Calculations on monoclinic Ga2Al2NSb3 in C2 with r2SCAN yield a mean bond length between the N site and its 4 nearest neighbours of 1.984 Å.

Calculations on monoclinic InAl2Ga2N3As2 in Cm with r2SCAN yield a mean bond length between the N site and its 4 nearest neighbours of 2.055 Å.